Computed values

crystal  symmetry  case  theory  remark  highest power factor normalised by the relaxation time at 300 K [×10¹⁰ W/(m K² s)]  highest power factor normalised by the relaxation time at 600 K [×10¹⁰ W/(m K² s)]  highest power factor normalised by the relaxation time at 900 K [×10¹⁰ W/(m K² s)]
Na<sub>2</sub>Ca<sub>2</sub>(CO<sub>3</sub>)<sub>3</sub>  Amm2  negative charge carriers (e⁻)  HSE06+SOC  -  3.5  9.4  16
SrY<sub>2</sub>F<sub>8</sub>  C2/m  negative charge carriers (e⁻)  HSE06+SOC  -  3.6  9.2  15
Cs<sub>2</sub>TeI<sub>6</sub> (cesium hexaiodotellurate(IV))  Fm-3m  positive charge carriers (holes)  HSE06+SOC  -  15  23  26
In<sub>2</sub>HfS<sub>3</sub>  P2<sub>1</sub>/m  positive charge carriers (holes)  HSE06+SOC  -  6.6  12  16
pyrargyrite silver orthothioantimonite  R3c  positive charge carriers (holes)  r2SCAN+SOC  The undoped crystal's own electrons and holes change the coefficient by 10 μV/K or more up to 10¹⁸ per cm³ at 900 K, and the second set's often at heavier doping and lower temperature too. Those values hang on the gap, and on giving electrons and holes the same relaxation time. r2SCAN usually makes a gap too narrow. HSE06 gives these bands a gap of 1.44 eV  3.0  8.2  15
Ge<sub>2</sub>Sb<sub>2</sub>S<sub>5</sub>  P-3m1  positive charge carriers (holes)  HSE06+SOC  -  6.6  4.1  6.4
cubic KSF  Fm-3m  positive charge carriers (holes)  HSE06+SOC  The holes are so heavy that they may hop rather than move in bands, which the calculation assumes  18  16  13
Ag2AlF5  Immm  electrons  r2SCAN+SOC  -  3.2  8.9  16